With HSE12+SOC, we obtain for fluorite-type NiSi$_2$ (remark: without LO-TO splitting) a top zone-centre optical mode of 343 cm^-1.
Calculations on PbMg4Te2Se3 (Cm) with DFT (r2SCAN) (remark: without LO-TO splitting) yield a top zone-centre optical mode of 294 cm^-1.
Calculations on Sc3AlO (Cmmm) with MACE-MPA-0 (machine-learned potential) (remark: without LO-TO splitting) yield a top zone-centre optical mode of 432 cm^-1.
With hybrid DFT (HSE06), we obtain for tetragonal ZrTiNi$_2$Ge$_4$ (P4mm) (remark: without LO-TO splitting) a top zone-centre optical mode of 271 cm^-1.
With MACE-MPA-0 (machine-learned potential), we obtain for D022 TaAl3 (I4/mmm) (-1% biaxial strain in the (001) plane) (remark: without LO-TO splitting) a top zone-centre optical mode of 386 cm^-1.
With DFT-PBEsol, we obtain for Ta4GaInC2 (P-6m2) (remark: without LO-TO splitting) a top zone-centre optical mode of 682 cm^-1.
With PET-OMat-S (machine-learned potential), we obtain for TiPtPdZn (I-4m2) (remark: without LO-TO splitting) a top zone-centre optical mode of 231 cm^-1.
With hybrid DFT (HSE06), we obtain for cubic Ti$_2$MoPt (Fm-3m) (remark: without LO-TO splitting) a top zone-centre optical mode of 275 cm^-1.
Calculations on Cs2SnBrCl3I2 (Fmm2) (+2% biaxial strain in the (100) plane) with DFT-PBEsol (remark: without LO-TO splitting) yield a top zone-centre optical mode of 271 cm^-1.
With DFT-PBEsol, we obtain for Mg2NiPd (Fm-3m) (remark: without LO-TO splitting) a top zone-centre optical mode of 308 cm^-1.
With DFT-PBEsol, we obtain for V2GaC (P63/mmc) (remark: without LO-TO splitting) a top zone-centre optical mode of 726 cm^-1.
With PET-OMAD-S (machine-learned potential), we obtain for rhombohedral ordered In$_{0.5}$Al$_{0.5}$Sb (R3m) ([11-20] axis strained uniaxially by +1.6%) (remark: without LO-TO splitting) a top zone-centre optical mode of 308 cm^-1.
With DFT (r2SCAN), we obtain for hexagonal SrAg$_5$ (P6/mmm) ((11-20) in-plane biaxial strain of +1.5%) (remark: without LO-TO splitting) a top zone-centre optical mode of 186 cm^-1.
With DFT-PBEsol, we obtain for SnGe3 (R3m) (remark: without LO-TO splitting) a top zone-centre optical mode of 265 cm^-1.
With PET-OMAD-S (machine-learned potential), we obtain for orthorhombic La$_3$ScS$_4$ (Cmmm) (remark: without LO-TO splitting) a top zone-centre optical mode of 298 cm^-1.
Calculations on monoclinic AuAl$_2$S$_3$I (Cm) with DFT-PBEsol (remark: without LO-TO splitting) yield a top zone-centre optical mode of 448 cm^-1.
Calculations on monoclinic K$_2$MgZnSTe$_2$ (Cm) (constrained to the K$_2$ZnCdSTe$_2$ lattice) with DFT-PBEsol (remark: without LO-TO splitting) yield a top zone-centre optical mode of 369 cm^-1.
Calculations on cubic Cs$_2$CdGeCl$_6$ (Fm-3m) with DFT-PBEsol (remark: without LO-TO splitting) yield a top zone-centre optical mode of 267 cm^-1.
With hybrid DFT (HSE06), we obtain for tetragonal Fe$_2$AlSi (P4/mmm) ((100) in-plane biaxial strain of -2.4%) (remark: without LO-TO splitting) a top zone-centre optical mode of 449 cm^-1.
With r²SCAN+D3(BJ), we obtain for tetragonal NaBaSF (P4/nmm) ([001] axis strained uniaxially by +3.6%) (remark: without LO-TO splitting) a top zone-centre optical mode of 326 cm^-1.
With DFT (r2SCAN), we obtain for BePbSb2 (I-42d) (remark: without LO-TO splitting) a top zone-centre optical mode of 469 cm^-1.
Calculations on monoclinic Zr$_2$CoNi (P2$_1$/m) with EAM (force field) (remark: doubtful: it relaxed to a cell whose proportions differ from the given one's by over 8%; without LO-TO splitting) yield a top zone-centre optical mode of 277 cm^-1.
Calculations on AgCuAl2Se4 (I-42m) with DFT-PBEsol (remark: without LO-TO splitting) yield a top zone-centre optical mode of 377 cm^-1.
Calculations on rhombohedral Mg$_2$Cd$_3$S$_3$Te$_2$ (R3m) (+1.6% [11-20] uniaxial strain, lateral dimensions fixed) with DFT (r2SCAN) (remark: without LO-TO splitting) yield a top zone-centre optical mode of 362 cm^-1.